First-principles data

When amorphous HfO2 after Cl-for-OH substitution at 5.0 nm⁻², from an initial OH coverage of 6.7 nm⁻² (in-plane supercell area: 1.20 nm2) is calculated with RPBE//r2SCAN+rVV10 (remark: a rebuilt layer, which a real surface needn't reach; one patch of a glass that a learned potential made), the change in the vacuum level from the unmodified surface, with potentials aligned deep in the slab is 1.96 eV.
When β-phase Si3N4(0001) with 6.0 nm⁻² NH2 and 6.0 nm⁻² NH, with 2.0 nm⁻² NH2 exchanged for Cl (in-plane supercell area: 1.50 nm2) is calculated with rev-vdW-DF2//r2SCAN+rVV10, the change in the vacuum level from the unmodified surface, with potentials aligned deep in the slab is 0.80 eV.
We ran r2SCAN+rVV10 on originally adsorbate-free Si(100) with buckled dimer rows in p(2×2) order, with 3.4 F nm⁻² added by adsorption (in-plane supercell area: 1.18 nm2) (remark: this method missed its lab check on level shifts) and found that its change in the vacuum level from the unmodified surface, with potentials aligned deep in the slab is 0.59 eV.
When initially bare Si0.5Ge0.5(100), with buckled dimers (p(2×2)), after adsorbing 13.1 Br per nm² (1.23 nm² cell) is calculated with rev-vdW-DF2//r2SCAN+rVV10 (remark: a rebuilt layer, which a real surface needn't reach; one random arrangement of the alloy; r2SCAN+rVV10 missed its lab check on level shifts), the change in the vacuum level from the unmodified surface, with potentials aligned deep in the slab is 0.79 eV.
We ran RPBE//r2SCAN+rVV10 on F-terminated MgO(111) (initial bridging fluorine coverage 13.1 nm⁻²) with 4.4 O per nm² exchanged for 2 F each (in-plane supercell area: 0.92 nm2) (remark: a rebuilt layer, which a real surface needn't reach) and found that its change in the vacuum level from the unmodified surface, with potentials aligned deep in the slab is 0.24 eV.
When hydroxylated α-Al2O3(0001) with 15.3 bridge-bonded OH per nm², in which 10.2 OH per nm² have been substituted by Br (in-plane supercell area: 1.37 nm2) is calculated with r2SCAN+rVV10 (remark: a rebuilt layer, which a real surface needn't reach), the change in the vacuum level from the unmodified surface, with potentials aligned deep in the slab is 4.10 eV.
When initially bare anatase TiO2(101), after adsorbing 7.8 HF per nm² (1.16 nm² cell) is calculated with rev-vdW-DF2//r2SCAN+rVV10 (remark: a rebuilt layer, which a real surface needn't reach), the change in the vacuum level from the unmodified surface, with potentials aligned deep in the slab is 0.32 eV.
We ran HSE06//r2SCAN+rVV10 on restructured pre-fluorinated w-ZnO(10-10) carrying F, after O-to-F exchange of 2.2 O nm⁻² at 2 F per O removed (in-plane supercell area: 1.34 nm2) (remark: a rebuilt layer, which a real surface needn't reach) and found that its change in the vacuum level from the unmodified surface, with potentials aligned deep in the slab is 0.14 eV.
When a rearranged form of amorphous InGaZnO4 with OH, after adsorbing 1.7 HCl per nm² (1.16 nm² cell) is calculated with rev-vdW-DF2//r2SCAN+rVV10 (remark: a rebuilt layer, which a real surface needn't reach; one patch of a glass that a learned potential made), the change in the vacuum level from the unmodified surface, with potentials aligned deep in the slab is 0.40 eV.
We ran r2SCAN+rVV10 on originally adsorbate-free Ge(100) with buckled dimer rows in p(2×2) order, with 6.3 Br nm⁻² added by adsorption (in-plane supercell area: 1.28 nm2) (remark: this method missed its lab check on level shifts) and found that its change in the vacuum level from the unmodified surface, with potentials aligned deep in the slab is 1.04 eV.
We ran HSE06//r2SCAN+rVV10 on monolayer MoS2, after adsorbing 5.7 H per nm² (1.40 nm² cell) (remark: this coverage is unstable against its neighbours, or a lower structure was missed) and found that its change in the vacuum level from the unmodified surface, with potentials aligned deep in the slab is -0.44 eV.
When AlN(0001), with NH2 on three in four of the top Al atoms and NH3 on the rest, after replacing 3.0 NH2 per nm² by Br (1.00 nm² cell) is calculated with RPBE//r2SCAN+rVV10 (remark: a rebuilt layer, which a real surface needn't reach; the polar slab has an unscreened field), the change in the vacuum level from the unmodified surface, with potentials aligned deep in the slab is 1.59 eV.
When restructured a-SiO2 with F after substituting 2 F for each of 2.1 O atoms per nm² (in-plane supercell area: 1.45 nm2) is calculated with r2SCAN+rVV10 (remark: one patch of a glass that a learned potential made), the change in the vacuum level from the unmodified surface, with potentials aligned deep in the slab is 0.05 eV.
We ran r2SCAN+rVV10 on GaN(0001) with every outermost Ga singly capped (OH:H2O = 3:1), following OH → F ligand exchange at 8.6 nm⁻² (in-plane supercell area: 1.05 nm2) (remark: the polar slab has an unscreened field; the starting surface has a lower form) and found that its change in the vacuum level from the unmodified surface, with potentials aligned deep in the slab is 1.73 eV.
When initially bare monoclinic ZrO2(-111), after replacing 3.0 O per nm² by 2 F each (1.33 nm² cell) is calculated with RPBE//r2SCAN+rVV10, the change in the vacuum level from the unmodified surface, with potentials aligned deep in the slab is 0.57 eV.